Formula & Space group & Functional & Atomic volume [A^3/atom] \\
\hline
ScZnInC2 & P-4m2, #115 & DFT-PBE & 16 \\